Computed values

We ran DFT (r2SCAN) on Bi₈Al₂CrSi₉O₃₆ (Pm) and found that its net moment is 0.00 μB per atom.
When Ta₂NiPt₃ (Pmmm) is calculated with DFT (r2SCAN), the net moment is 0.00 μB per atom.
We ran HSE06+D3 on Pb2UO5 (Pbcn) and found that its net moment is 0.00 μB per atom.
When Lu₁₆NiTi₁₅O₅₆ (R-3m) is calculated with DFT (r2SCAN), the net moment is 0.00 μB per atom.
When Ca₆ZrO₈ (Fmmm) is calculated with DFT (r2SCAN), the net moment is 0.00 μB per atom.
We ran DFT (PBEsol) on BaNiC₂ (P4/nmm) and found that its net moment is 0.00 μB per atom.
We ran r²SCAN+rVV10 on Mg₂Sc₂SbN₅ (P-1) and found that its net moment is 0.00 μB per atom.
When Na₂SrTeI₂ (Pmmn) is calculated with r²SCAN+rVV10, the net moment is 0.00 μB per atom.
We ran DFT (r2SCAN) on Pt₂Zn (Pmma) and found that its net moment is 0.00 μB per atom.
When Zr₃Te₂ (I4/mmm) is calculated with rev-vdW-DF2, the net moment is 0.00 μB per atom.
When Cs₆Ag₃BiTa₂Te₁₂ (C2/c) is calculated with r²SCAN+rVV10, the net moment is 0.00 μB per atom.
We ran DFT (r2SCAN) on Sc₅ON₄ (I4/m) and found that its net moment is 0.00 μB per atom.
When Na₂HgSiO₄ (Pc) is calculated with HSEsol, the net moment is 0.00 μB per atom.
We ran DFT (PBEsol) on Ti₁₂Al₇Si₁₇ (Amm2) and found that its net moment is 0.00 μB per atom.
When Tl₂YSb₄O₁₂Cl (P-31c) is calculated with r²SCAN+rVV10, the net moment is 0.00 μB per atom.
We ran DFT (r2SCAN) on La₁₂OCl₃₄ (Pm) and found that its net moment is 0.00 μB per atom.